Calculated properties

amorphous Si3N4 with surface densities of 4.3 NH2 and 4.3 NH per nm², reaction C2H5S2* + H* → ethanedithiol at a full inhibitor layer of 1,2-ethanedithiol (bound by ethanedithiol + NH2* → C2H5S2* + NH3; 3.4 per nm²), 1.16 nm² cell
functional: rev-vdW-DF2//r2SCAN+rVV10
remark: r2SCAN+rVV10 missed its lab check on layers' densities and losses; its edge-sharing tetrahedra may be unusually reactive; one patch of a glass that a learned potential made; the reference surface relaxed to a lower form; the slab has a lower form
E_rxn, separated final state: 3.28 eV

MoO2I2 adsorbate on the Si termination of hexagonal MoSi2(10-11)
functional: rev-vdW-DF2
shortest Mo–Si bond length between adsorbate and surface: 2.54 Å
shortest bond from adsorbate Mo to surface Mo: 2.89 Å
shortest I–Si bond length between adsorbate and surface: 2.55 Å
shortest O–Si bond length between adsorbate and surface: 1.68 Å
shortest O–Mo bond length between adsorbate and surface: 2.15 Å
longest Mo–I bond in the adsorbed species: 3.02 Å

atomic Zn adsorbed on W(110)
functional: detailed balance with unit sticking on optB88-vdW//rev-vdW-DF2
remark: the same calculation in rev-vdW-DF2 missed its lab check on binding energies
common logarithm of the desorption rate coefficient k_des in s⁻¹ at 200 °C: -1.2
common logarithm of the desorption rate coefficient k_des in s⁻¹ at 300 °C: 1.4
common logarithm of the desorption rate coefficient k_des in s⁻¹ at 400 °C: 3.2

monoclinic HfO2 [P21/c, no. 14], point defect Ti_i, charge +2
functional: r²SCAN
remark: such values missed their lab check; the ground state's spin is unsure
O 1s core-electron binding energy shift ΔCEBE referenced to defect-free bulk (initial-state model, mean of 2 atoms at a distance of 1.9 Å from the defect centre): 1.18 eV
O 1s core-electron binding energy shift ΔCEBE referenced to defect-free bulk (initial-state model, mean of 2 atoms at a distance of 2.0 Å from the defect centre): 0.94 eV
O 1s core-electron binding energy shift ΔCEBE referenced to defect-free bulk (initial-state model, mean of 2 atoms at a distance of 2.5 Å from the defect centre): 0.69 eV
O 1s core-electron binding energy shift ΔCEBE referenced to defect-free bulk (initial-state model, mean of 2 atoms at a distance of 3.1 Å from the defect centre): 0.43 eV
O 1s initial-state CLS (binding-energy scale, perfect-crystal reference) of one atom at a distance of 3.4 Å from the defect centre: 0.36 eV

NiSi [Pnma], He trapped at a vacancy of Ni, He next to 6 Si and 4 Ni
functional: r²SCAN
lowest of the three local vibrational mode energies of He (host atoms fixed): 64 meV
intermediate ħω of the three localized He modes in a rigid host lattice: 66 meV
vibrational quantum hν of He in a rigid host (stiffest of three modes): 83 meV

Cu3Al [Pmmn, no. 59], point defect V_Cu, with the a axis shorter than b
functional: r2SCAN + transition-state theory with r2SCAN vibrations
remark: this method missed its lab check on diffusion in compounds
log10 Dd ∥ b (defect diffusivity in cm²/s, T = 300 °C): -9.1

dissociation of adsorbed SiClN(CH3)2 into adsorbed N(CH3)2 and SiCl on the Si-terminated TaSi2(10-12) surface
functional: r2SCAN+rVV10//rev-vdW-DF2
remark: the same calculation in rev-vdW-DF2 missed its lab check
intrinsic activation energy of the surface step, from the adsorbed reactant: 0.46 eV

calcium- and hafnium-codoped wurtzite AlN, with 16.7% and 16.7% of cation sites occupied, respectively, (0001) film at 0% biaxial strain, one quasi-random Al32Ca8Hf8N48 cell
functional: r²SCAN
remark: not checked against measurements
a-axis lattice constant: 3.302 Å
unit-cell dimension along the c axis: 5.154 Å

α-cristobalite SiO2(101) with 4.9 single silanols per nm², reaction O-Si(nPr)Cl2* + H → O-Si(nPr)Cl* + HCl (ligand's removal by a hydrogen atom; following O-H* + Si(nPr)Cl3 → O-Si(nPr)Cl2* + HCl; the grafted Si is bonded to one O of the surface), 1.63 nm² cell
functional: transition-state theory on rev-vdW-DF2//r2SCAN+rVV10
remark: not checked against measurements
log10 of the number of barrier crossings per second per free site from the gas at 1 Torr, 100 °C: -0.7
log10 of the number of barrier crossings per second per free site from the gas at 1 Torr, 200 °C: 0.6
log10 of the number of barrier crossings per second per free site from the gas at 1 Torr, 300 °C: 1.5
log10 of the number of barrier crossings per second per free site from the gas at 1 Torr, 400 °C: 2.1

rutile TiO2 with 2 Al for Ti and 1 O vacancy in 8 formula units, lowest arrangement found, (110) film at 0% biaxial strain, space group Cm
functional: DD-PBE0 on r2SCAN+rVV10 geometries
remark: not checked against measurements
theoretical Eg: 3.78 eV

amorphous InGaZnO4 of low density (5.24 g/cm³), O atom (bonded to 1 In, 2 Ga and 1 Zn at 1.93 to 2.27 Å), defect-free, quenched sample 3
functional: r²SCAN
remark: such values missed their lab check; a learned potential made the glass
¹⁷O quadrupole coupling constant (C_Q): 1.03 MHz
asymmetry parameter of the nuclear quadrupole interaction: 0.19

gas-phase reaction Al(Me-amd)I2 → Al(CH3)I2 + CH3NCNCH3, Me-amd: N,N'-dimethylacetamidinate
functional: transition-state theory on PBE0-D3(BJ) with Lindemann falloff
remark: the same calculation in ωB97M-V missed its lab check on main-group rates; the saddle lies below the separated products; a bond opens before this saddle, over an unknown barrier
common logarithm of an upper bound to k in s⁻¹ at 300 °C, N2 bath gas at 100 Pa: -9.5

SiO2 on Si3N4 (model 2), model's 7 Si atoms bonded to three N and one O in the amorphous Si3N4 in a stack
functional: PBEsol on HSE06 geometries
remark: atoms' shifts narrowly missed their lab check; one small model of the interface; the frozen core made Si's shifts 12% too large in test molecules
⟨ΔEB⟩ of Si 2p (initial state, zero at the mean line inside the amorphous Si3N4): 0.17 eV
lower end of the range of initial-state Si 2p binding energy shifts from the average line inside the amorphous Si3N4: -0.31 eV
maximum initial-state Si 2p core-level shift relative to the mean line inside the amorphous Si3N4: 0.81 eV

thermal ALD of TiAl on Al-terminated γ-TiAl(110) from Ti(CH3)Cl3, then Al(CH3CH(CH2)CH3)3, doses: 10 Pa for 2 s then 100 Pa for 10 s, with 5 s purges
functional: a mean-field microkinetic model on r2SCAN+rVV10//rev-vdW-DF2 (worse than guessing on published processes)
remark: this model missed its lab check; growth from the precursor alone may be false; the model has no sink for the precursor's carbon, so any that stays limits growth; saturation is unsure, as dense layers rebuild the surface; the slab's lower magnetic state isn't used; unlimited, CVD-like growth from an endless supply of gas, off the film's composition, with solid TiC favoured; the amount may depend on the film's assumed reach; the precursor alone deposits more if its residues can form a compound
net growth per cycle (GPC) of Al at 400 °C: 340 atoms/nm²
net growth per cycle (GPC) of Ti at 400 °C: 120 atoms/nm²

CHCHCCH adsorbed on Al-terminated θ-CuAl2(001)
functional: r2SCAN+rVV10//rev-vdW-DF2
remark: the same calculation in rev-vdW-DF2 missed its lab check
formation energy w.r.t. CH4(g) + H2(g): 5.38 eV

Ir_5 on clean IrO2(110), lowest form found, unreacted with the surface
functional: r2SCAN+rVV10
remark: this method missed its lab check; the thin slab distorts
energy per metal atom referenced to the bulk phase of the metal: 1.46 eV
binding energy per atom relative to free atoms (positive = bound): 6.12 eV
dissociation energy into adsorbed 3-atom and 2-atom clusters: 3.09 eV

aqueous cleavage of the In-O bond of In(OH)2(H2O)-OZn(OH)(H2O)2 (a cluster model of an oxide of In, Ga, Zn or Sn, such as IGZO or ITO) by H2O2 (keeping its O-O bond), 3 further explicit waters, etchant at 1 mol/L, a path on which the metal first binds the new group
functional: r2SCAN-D4/SMD//B3LYP-D4
remark: this method missed its lab check; the change with temperature is unreliable; the metal has fewer neighbors than in many solids, so may react far more easily than its film; the metal may hold too few waters; ωB97M-V's barriers on metals are below measured ones; forms with a further bridge, which can be much lower, were left out
log10(k_Eyring/s⁻¹) per bond at 80 °C with 1 mol/L etchant: 6.2

Ge, As_Ge-P_Ge associate, in its lowest form at each charge
functional: DD-r2SCAN
remark: the pair may not be bound
charge-state +1 relaxation volume, Fermi level pinned to the valence band edge: 2.3 Å^3
defect relaxation volume in charge state +1 at EF = E_CBM: 10.0 Å^3
biaxial strain coefficient of the formation energy ((001) plane, tensile strain positive) in charge state +1, Fermi energy at the valence-band maximum: -14 meV/%
strain derivative of the defect formation energy for uniaxial stress along [110] (tensile strain positive), charge state +1, EF at the VBM, minimum over defect orientations: -40 meV/%
max. dE_f/dε over orientations (uniaxial stress ∥ [110], tensile ε > 0, q = +1, EF = E_VBM): 26 meV/%

gaseous tetraethoxotitanium (Ti(OEt)4), Ti atom (bonded to 4 O), isolated molecule
functional: PBEsol ΔSCF on r2SCAN+rVV10 geometries
remark: its calibration, in a metal, may not carry over; less sure for a transition metal in a compound
vacuum-referenced Ti 2p3/2 core-level binding energy calibrated against one experimental peak: 462.12 eV

InCl3 on hydroxylated α-Al2O3(0001) with 15.3 bridging OH per nm², coverage 0.73 per nm², intact
functional: r2SCAN+rVV10
surface preparation energy (distortion to the adsorption geometry): 1.08 eV
E_def(adsorbate): 1.17 eV
adsorbate-surface interaction energy E_int at the adsorbed geometry: -4.79 eV
non-local dispersion part of the adsorption energy: -0.46 eV
ΔZPVE upon adsorption: 0.03 eV
top harmonic vibrational wavenumber of the adsorbate: 314 1/cm

SiCH3(ads) → CH3(ads) + Si(ads) on Si-terminated Mo3Si(110)
functional: RPBE//rev-vdW-DF2
remark: not checked against measurements
reaction energy E_rxn, non-interacting separate adsorbates: 0.26 eV

the gas-phase dissociative electron attachment e⁻ + WF6(SMe2) → WF5(SMe2)⁻ + F
functional: B2GP-PLYP-D3(BJ)//ωB97X-D3(BJ)
remark: not checked against measurements
0 K thermochemical limit for the reaction: 2.04 eV

RhH(PF3)4(ads) → Rh(PF3)4(ads) + H(ads) on RhAl(110) with mixed Al/Rh termination
functional: optB88-vdW//rev-vdW-DF2
remark: the same calculation in rev-vdW-DF2 missed its lab check; further bonds break past the saddle
intrinsic activation energy of the surface step, from the adsorbed reactant: 0.27 eV
energy of the activated complex relative to the reactant in the gas phase: -0.51 eV

wurtzite GaN with Li on 4.17% of the cation sites and Hf on 8.33% of the cation sites, stress-free, one quasi-random Ga42Hf4Li2N48 cell
functional: LDA
remark: not checked against measurements
static relative permittivity εr normal to c at constant strain: 10.20
εzz (static, z ∥ c) at constant strain: 11.63